crystal  method  remark  migration energy of the Ru–vacancy pair on Rh sites [eV]
Ru diffusion in bulk fcc Rh  RPBE  the same calculation in r2SCAN missed its lab check; not relaxed in its magnetic state  2.08